DFT results

formula	space group	system	theory	remark	result
RhIn5	I4/mcm, tetragonal	-	r2SCAN+SOC	-	N(E) within ~0.4 eV of EF 0.390 states/eV per atom
RuTlF6	R-3m	(11-20) surface, 15.5 Å film	GGA-PBEsol	-	max. atomic spin moment ms 1.705 Bohr magnetons
Sn2Si7C (11-20) surface	R3m, rhombohedral	7.7 Å thick film	r²SCAN	-	average nearest-neighbor distance ⟨dNN⟩ 2.231 Å; slab thickness between the outermost nuclei 7.377 Å; minimum nearest-neighbour distance 1.774 Å
Na2CS3	C2/c, monoclinic	Li_i^0, calculated in a cell of 36 atoms	HSE	-	theoretical largest gap near EF 2.184 eV; theoretical E_LUMO − E_HOMO 0.000 eV
RbGaCr2O8	C2/m	-	HISS	-	theoretical largest gap near EF 4.381 eV; theoretical E_LUMO − E_HOMO 4.381 eV
Sr2Rh3Sn	R-3m	Ba substituting for Sr, 1 in 8	r²SCAN	-	unit-cell parameter a 5.824 Å; c 12.72 Å; average nearest-neighbor distance at the 16-coordinate dopant site 3.364 Å; per-atom volume change ΔV/V0 0.907 %
B2 ScPd	-	-	optB88-vdW	-	N(E) within ~0.4 eV of EF 0.740 states/eV per atom
Zr2V2C3N	C2/m	-	HSE	-	volume per atom 10.5 Å³/atom
Mg2Y3Sc	P4/mmm	(101) surface, 7.0 Å film	r2SCAN+SOC	-	N(E) within ~0.2 eV of EF 1.470 states/eV per atom
Ag8Ge	I4/mmm	-	GGA-PBEsol	-	frequency of the lowest Γ-point optical mode (negative values denote imaginary frequencies) 82.25 1/cm
CuAl7	Cm, monoclinic	Ge_Al (next to 8 Al and 4 Cu), 1/42 substitution	r2SCAN+SOC	doubtful: it includes the strain energy of another functional's geometry	substitution energy 0.61 eV
V11Ru (001) surface	Immm, orthorhombic	6.2 Å thick film	GGA-PBEsol	-	surface formation energy 2.99 J/m^2
AlB2-type ZrB2	P6/mmm	La substituting for Zr, 1 in 8	r2SCAN+SOC	-	substitution energy 4.12 eV
HfZrO	P21/c, monoclinic	Nb_Zr, 1/8 substitution	r²SCAN	-	unit-cell parameter a 5.534 Å; cell length b 5.146 Å; c 6.490 Å; average nearest-neighbor distance at the 3-coordinate dopant site 2.261 Å; per-atom volume change ΔV/V0 -1.079 %
Y3Ir7B2	C2/m	-	vdW-DF-C09	-	N(E) within ~0.4 eV of EF 0.742 states/eV per atom
Na2AgCl3	C2/m, monoclinic	-	DD-RSH-CAM	-	theoretical E_gap 5.80 eV
PtIn2	Fm-3m, cubic	Na_In, 1/16 substitution	rev-vdW-DF2	doubtful	substitution energy 0.25 eV
AgNCO	P21/m	Sb substituting for O, 1 in 8	RS-DDH	doubtful: the result may have an error that comes from the set-up or the analysis	max. atomic spin moment ms 0.133 Bohr magnetons
Y6Rh5Pd (010) surface	Cmmm, orthorhombic	14.4 Å thick film	HISS	doubtful: it includes the strain energy of another functional's geometry	surface formation energy 1.36 J/m^2
L12 CrPt3	Pm-3m, cubic	Ga_Cr, 1/8 substitution	HSEsol	doubtful: the cells may be in different spin or electronic states, so their differences needn't come from the stated change	N(E) within ~0.4 eV of EF 0.735 states/eV per atom; degree of spin polarisation around EF 32.94 %; net spin magnetic moment per cell 22.15 Bohr magnetons
La4Ga3Sn	Pmm2, orthorhombic	-	GGA-PBEsol	-	N(E) within ~0.4 eV of EF 1.005 states/eV per atom
Mg3Pt2PdGa3	P31m, trigonal	Ga_Pt^0, calculated in a cell of 27 atoms	r²SCAN	-	N(E) within ~0.4 eV of EF 0.326 states/eV per atom
ZrI2Cl	Amm2	-	rVV10	-	incompressibility 15 GPa
Rh2CoAl (110) surface	Fm-3m, cubic	8.3 Å thick film	HSE	doubtful: it includes the strain energy of another functional's geometry	surface formation energy 2.01 J/m^2